Simulation summary

crystal	functional	average volume per atom [A^3/atom]
RhPdO2 delafossite	AM05	11.8